First-principles data

crystal  symmetry  case  method  remark  average DOS within approximately ±0.2 eV of the Fermi level [states/eV per atom]
tetragonal Ag₂Al₃  I4/mmm  -  PBEsol  doubtful  0.331
rhombohedral Hf₃Ru₄Zn  R3̄m  -  r²SCAN+D3(BJ)-ATM  -  0.467
Sn3S4Te2  P-3m1  on the lattice of Ti3S4Te2  rev-vdW-DF2  -  0.406
cubic Laves phase Cr₂Ti  -  -  PBEsol  -  0.544
orthorhombic CrNbTa₂W₆  Amm2  -  LDA  -  0.461
monoclinic CGa₂Mn₂Sc₂  C2/m  5 GPa  vdW-DF3-opt2  -  0.560
hexagonal Cd₄GaN₂Zn  P6̄m2  -  PBEsol  -  0.396
cubic AuNi₄Ti  F4̄3m  10 GPa  r²SCAN  -  0.584